Within r2SCAN+rVV10, the etch step *Zn + *OH + HF(g) + H2O(g) → *Zn-F + H2O(g) + H2O(g) (HF turning OH into H2O, with H2O as the proton's relay) on hydroxylated wurtzite ZnO(10-10), with 3.0 terminal OH, 3.0 bridging OH and 3.0 H2O per nm² (1.34 nm² cell) (remark: charges from the smooth valence density) is found to have a Bader effective charge of the reacting Zn atom at the reaction's saddle point of 1.32 e and a Bader effective charge of the reacting F atom at the reaction's saddle point of -0.81 e.